Calculations on Au2Ba3 (#127) with r²SCAN yield a net magnetization of 0.00 μ_B/atom.
Calculations on Al2S3 (#9) with r²SCAN yield a net magnetization of 0.00 μ_B/atom.